First-principles data

Diffusion of gallium-site scandium via gallium vacancies in monoclinic Ga2O3 (path: the lowest for long-range travel along one line, charge -3) was studied in HSE06 hybrid DFT (remark: depends on the cell's size; not checked against measurements), where its diffusion barrier equals 1.97 eV.

The extrinsic stacking fault on (111) in BeTe (space group F-43m) was studied in r2SCAN meta-GGA (remark: not checked against measurements), where its fault energy per unit area equals 23.9 mJ/m² and its unrelaxed fault energy equals 25.8 mJ/m².

the gas-phase dissociation Zn(SiMe3)⁻ → Zn + SiMe3⁻ was studied in ωB97M-V//ωB97X-D3(BJ) (remark: not checked against measurements), where its dissociation energy D_0 equals 0.53 eV.

Within r2SCAN+rVV10, the etch step (*O)2SiF2 + CH3F(g) → (*O)SiF3 + *OCH3 (CH3F breaking the Si-O back bond; once the site has reacted with 1 HF) on α-cristobalite SiO2(101) at a single-silanol coverage of 4.9 groups/nm² (in-plane cell area of 1.63 nm²) is found to have a length of the new silicon–fluorine bond in the reaction product of 1.57 angstrom and a length of the new oxygen–carbon bond in the reaction product of 1.45 angstrom.

Within r2SCAN+rVV10, a free-standing (010) slab of antipolar orthorhombic (Pbca) Hf0.5Zr0.5O2 with 6 cation layers (indexed with a = 10.0 Å, b = 5.2 Å, c = 5.1 Å, alternating Hf/Zr layers, coverage of 5 H2O per 51 Å² surface cell on each side) (remark: the same calculation in HSE06 missed its lab check; some molecules are loosely bound and turn easily; sensitive to the arrangement of H; the k-mesh can miss a band edge) is found to have an IP (bulk VBM, higher-vacuum-level side) of 6.06 eV and a depth of the bulk valence band maximum below the lower of the two surface vacuum levels of 5.86 eV.

polar orthorhombic (Pca21) Hf0.5Zr0.5O2 ((101) film at -3% biaxial strain, one quasi-random Hf16Zr16O64 cell, single domain, axis 1 the long one and 3 along the polarization as counted from fluorite) was studied in DFT-LDA (remark: not checked against measurements), where its elastic modulus C11 equals 469 GPa, its elastic modulus C22 equals 385 GPa, its elastic modulus C33 equals 382 GPa, its elastic modulus C23 equals 142 GPa, its elastic modulus C13 equals 157 GPa and its elastic modulus C12 equals 217 GPa.

Within transition-state theory on ωB97M-V//r2SCAN+rVV10, the reaction SiH3Cl → SiH3* + Cl* on amorphous Al2O3 surface bearing 7.2 OH groups per nm² (1.11 nm² surface unit cell, gas-phase pressure of 10 Pa) (remark: r2SCAN+rVV10 missed its lab check on sticking probabilities; a lower path may exist; a product has no bond to the surface, and might desorb; includes a surface proton's move; one patch of a glass that a learned potential made; the product can fall back, so it assumes a further step that takes 1 s; the slab has a lower form; with estimated vibrations) is found to have a log₁₀ of the net reaction rate per surface site (s⁻¹) at 150 °C, side reactions ignored of -4.2, a log₁₀ of the net reaction rate per surface site (s⁻¹) at 250 °C, side reactions ignored of -4.1, a log₁₀ of the net reaction rate per surface site (s⁻¹) at 350 °C, side reactions ignored of -5.6 and a log₁₀ of the net reaction rate per surface site (s⁻¹) at 450 °C, side reactions ignored of -6.7.

Within DD-r2SCAN, a platinum interstitial in GaN (overall spin moment 1 μB when the defect charge is +1, 0 μB when it is 0) (remark: such values missed their lab check) is found to have a FWHM at 0 K of the luminescence from electron capture by a centre of charge +1 of 0.40 eV and a PL FWHM (0 K, hole capture, initial charge 0) of 0.33 eV.

Within LAK on r2SCAN geometries, a Zn atom (bonded to 3 O; to 4 O without the defect; 2.48 Å from the defect) at an O vacancy holding two H (charge +2; as one H on metal and a hydroxyl; the missing O was bonded to 1 In, 1 Ga and 1 Zn; nearest metals In at 2.0 Å, Ga at 2.0 Å, Zn at 2.5 Å, Zn at 2.9 Å and Ga at 2.9 Å) in amorphous InGaZnO4 (cooled at 3 K/ps) (remark: such values missed their lab check; a learned potential made the glass) is found to have a C_Q(⁶⁷Zn) of 59.6 MHz.

Within harmonic transition-state theory on optB88-vdW//rev-vdW-DF2, the conversion of adsorbed CHNC(CH3)NC and adsorbed oxygen into adsorbed CNC(CH3)NC and adsorbed OH on Ru(0001) (remark: the same calculation in rev-vdW-DF2 missed its lab check on barriers) is found to have a log10 of the forward rate constant in s⁻¹ at 200 °C, per site at unit coverages of -4.0, a log10 of the forward rate constant in s⁻¹ at 300 °C, per site at unit coverages of -1.0, a log10 of the forward rate constant in s⁻¹ at 400 °C, per site at unit coverages of 1.1 and a log10 of the reverse rate constant in s⁻¹ at 300 °C, per site at unit coverages of 1.7.

near-surface diffusion of atomic C into the Pd(111) slab (C coverage 1.7 atoms/nm², from the most stable surface site to the most stable subsurface site up to 2.15 Å deep) was studied in RPBE on rescaled rev-vdW-DF2 geometries, where its overall ΔE‡ (no ZPE correction) equals 0.19 eV.

The band of the Si-H stretch of SiH2 bonded to two Si (the lower in wavenumber of 2 such; one mode per cell) at the reacting site before the step H* + H* → H2(g) (with one atom from each of two neighbouring top atoms that aren't dimerised (SiH-H and GeH-H); each site atom also has an outer H) on H-covered Si(001)-2×1 (2.4 nm² cell) was studied in r2SCAN+rVV10 (remark: not checked against measurements; this method's intensities are noisy on Si and Ge, and weak ones by twofold or more), where its infrared intensity per cell for polarization perpendicular to the surface equals 4.8 km/mol.

An iron interstitial in wurtzite CdS was studied in HSE06 hybrid DFT (remark: a lower state may be missing; less sure for a partly filled d or f shell; this method missed its lab check), where its (2+/+) thermodynamic transition level above the valence band edge equals 1.52 eV and its (2+/+) thermodynamic transition level below the conduction band edge equals 0.70 eV.

Within r2SCAN+rVV10//rev-vdW-DF2, Al(CH3)I2 adsorbed on the Cu(111) surface (remark: the same calculation in rev-vdW-DF2 missed its lab check) is found to have an adsorption energy, with more negative values meaning stronger binding of -2.75 eV and an E_form using solid Al and CH4, HI and H2 gases as references of -4.08 eV.

solid Zn(C9H16NO)2 (C9H16NO has SMILES CCCCN=C(C)C=C(C)[O-]) (crystalline molecular solid, P-1 symmetry, primitive-cell Z = 2) was studied in rev-vdW-DF2 (remark: this method missed its lab check on differences between like compounds), where its vibrational zero-point energy of the vapour relative to the solid equals -4.6 kJ/mol.

C-doped SiGe (F-43m, 6.25% of Ge sites substituted, 1.5×10²¹ cm⁻³) (ordered alloy, neutral dopants in a periodic supercell, undoped r2SCAN lattice parameters, without SOC) was studied in LAK on r2SCAN geometries (remark: not checked against measurements), where its number of delocalized host-band carriers per dopant atom equals 0.00.